First-principles data

According to r2SCAN, ScTiP2 (P4/mmm, tetragonal) has a basal-plane ρλ of 13.56 10⁻¹⁶ Ω m² and a bulk resistivity × MFP, c direction of 11.76 10⁻¹⁶ Ω m². At the PBEsol level, Li2Cu (I4/mmm) (on the lattice of Ag2Cu) shows a basal-plane ρλ of 8.706 10⁻¹⁶ Ω m² and a bulk resistivity × MFP, c direction of 12.13 10⁻¹⁶ Ω m². At the SG4 level, RuPdSi2 (P4/mmm, tetragonal) shows a basal-plane ρλ of 11.39 10⁻¹⁶ Ω m² and a bulk resistivity × MFP, c direction of 11.07 10⁻¹⁶ Ω m². According to r2SCAN, ZrTaNb (P3m1, trigonal) has a basal-plane ρλ of 10.11 10⁻¹⁶ Ω m² and a bulk resistivity × MFP, c direction of 6.058 10⁻¹⁶ Ω m². According to r2SCAN+rVV10, tetragonal germanium arsenide has a basal-plane ρλ of 8.256 10⁻¹⁶ Ω m² and a bulk resistivity × MFP, c direction of 75.75 10⁻¹⁶ Ω m². According to r2SCAN, Mg2ScGe (P4/mmm, tetragonal) has a basal-plane ρλ of 14.55 10⁻¹⁶ Ω m² and a bulk resistivity × MFP, c direction of 17.47 10⁻¹⁶ Ω m². At the PBEsol level, TiAl3-type Pd3In (I4/mmm, tetragonal) shows a basal-plane ρλ of 12.79 10⁻¹⁶ Ω m² and a bulk resistivity × MFP, c direction of 9.109 10⁻¹⁶ Ω m². At the PBEsol level, Ti2VSn (P4/mmm) (on the lattice of Ti2TaSn) shows a basal-plane ρλ of 14.65 10⁻¹⁶ Ω m² and a bulk resistivity × MFP, c direction of 10.83 10⁻¹⁶ Ω m².